Computed values

r2SCAN+SOC gives Hf2ZrTaTi8 (C2/m) a DOS within ~0.4 eV of EF of 1.060 states/eV per atom.

optB88-vdW gives LaRh2PtB (P4/mmm) a DOS within ~0.4 eV of EF of 0.252 states/eV per atom.

r2SCAN gives MgIn3Ga2O8 (Imm2) a DOS within ~0.4 eV of EF of 0.093 states/eV per atom, a highest Γ-point phonon frequency of the simulation cell of 593.9 1/cm and a ΔH_mix relative to MgGa5O8 (F-43m) and MgIn5O8 (F-43m) of 17.33 meV atom⁻¹.

LDA gives Ba3Ti2S7 (I4/mmm) (at 1 GPa) a DOS within ~0.4 eV of EF of 0.268 states/eV per atom.

rVV10 predicts that ordered Zr1.5Ti0.5PSe2 (Pm) has a DOS within ~0.4 eV of EF of 0.389 states/eV per atom, a G_Hill of 29.72 GPa, an E_Hill of 74.70 GPa, a highest Γ-point phonon frequency of the simulation cell of 360.4 1/cm, a ΔH_mix relative to Ti2PSe2 (R-3m) and Zr2PSe2 (R-3m) of 13.67 meV atom⁻¹ and a Poisson's ratio νH in the Hill approximation of 0.257.

r2SCAN predicts that Pd3MgIn2 (P-3m1) has a DOS within ~0.4 eV of EF of 0.342 states/eV per atom and a ΔH_mix relative to PdIn (Pm-3m) and PdMg (Pm-3m) of -46.23 meV atom⁻¹.

r2SCAN gives Co2Ni2Ga3Hg (Fmmm) a DOS within ~0.4 eV of EF of 0.454 states/eV per atom, a spin polarisation in the vicinity of the Fermi level of -15.44 %, a highest Γ-point phonon frequency of the simulation cell of 278.0 1/cm, a largest local spin magnetic moment μ_spin of 1.295 μ_B and a ΔH_mix relative to CoNiGa2 (P4/mmm) and CoNiHg2 (P4/mmm) of 90.34 meV atom⁻¹.

AM05 predicts that LaLu2Cu (P4mm) has a DOS within ~0.4 eV of EF of 1.304 states/eV per atom.

optB86b-vdW gives K4Pb2BiSb3 (Cm) a DOS within ~0.4 eV of EF of 0.515 states/eV per atom.

HSE06 predicts that Nb4Rh4Sn3Sb (P-43m) (-0.5% biaxial strain in the (111) plane) has a DOS within ~0.4 eV of EF of 0.714 states/eV per atom, a strain energy Es of 0.835 meV atom⁻¹ and a mean in-plane stress (negative in compression) of -1.406 GPa.

r2SCAN predicts that ordered TaGe0.25Si1.75 (Pmm2) (on the lattice of W4GeSi7) has a DOS within ~0.4 eV of EF of 0.255 states/eV per atom.

optB88-vdW predicts that Ti8Fe2ZnCd (I4/mmm) has a DOS within ~0.4 eV of EF of 0.812 states/eV per atom.